Computed values

- CrMo2V (P4/mmm): DFT (r2SCAN) magnitude of the Mo quadrupole coupling constant 0.701 MHz, highest-frequency Mo NQR line 0.198 MHz, electric field gradient Vzz at Cr 0.74 ×10²¹ V/m², asymmetry parameter of the electric field gradient at Cr 0.00, magnitude of the Cr quadrupole coupling constant 2.69 MHz, highest-frequency Cr NQR line 1.34 MHz
- K2PdP2S6 (Pnma): r²SCAN+rVV10 bulk modulus 17 GPa
- Y15LaO24 (C2): r²SCAN with spin–orbit coupling valence-band spin-splitting energy 10 meV, SOC-induced conduction-band spin splitting 0.00 meV
- V2CsTeO8 (P-3): DFT (r2SCAN) R(450 nm) 14 %, R(550 nm) 7 %, R(633 nm) 3 %, R(650 nm) 29 %
- PtPd2Rh2Fe4 (C2/m): DFT (r2SCAN) Fermi-level DOS projected onto Fe 3d orbitals (per eV per Fe atom) 0.61, Fermi-level DOS projected onto Rh 4d orbitals (per eV per Rh atom) 0.57, Fermi-level DOS projected onto Pd 4d orbitals (per eV per Pd atom) 0.29, Fermi-level DOS projected onto Pt 5d orbitals (per eV per Pt atom) 0.27
- ZnSrC (C2/m): DFT (r2SCAN) N(EF) 0.40 per eV per atom
- Ru3MgSc4 (P4/mmm): DFT (r2SCAN) ε″ (interband, 3 eV) 14, ε″ (interband, 5 eV) 10
- TaTlK2O4 (Fmm2): hybrid DFT (HSE06) calculated smallest direct gap 4.43 eV, bandgap calculated with spin–orbit coupling (SOC) 3.79 eV, calculated min. direct gap (incl. SOC) 4.17 eV
- URb3F8 (I4/mmm): r²SCAN+U electron effective mass mn* (density of states) 28 m₀, conduction band effective density of states Nc at 300 K 3.8e+21 cm^-3, CB1–CB2 separation within the CBM spin channel 0.00 eV, ΔE from CBM to opposite-spin CBM 0.71 eV, hole density-of-states effective mass 21 m₀, Nv at 300 K 2.4e+21 cm^-3
- nitrosyl fluoride (NOF) (P212121): r²SCAN+rVV10 bulk modulus 11 GPa
- Nb4Ni4Si7 (I4/mmm): DFT (r2SCAN) N(EF) 0.43 per eV per atom
- Ag3Cu2 (C2/m): DFT (r2SCAN) plasma frequency ωp 8.09 eV, root-mean-square Fermi velocity 11.6 ×10⁵ m/s, electrical resistivity times electron MFP 9.08 ×10⁻¹⁶ Ω m², smallest principal plasma frequency 7.81 eV, ωp,max 8.38 eV, electrical resistivity times electron mean free path (ρ·λ) for transport along the best axis 8.59 ×10⁻¹⁶ Ω m²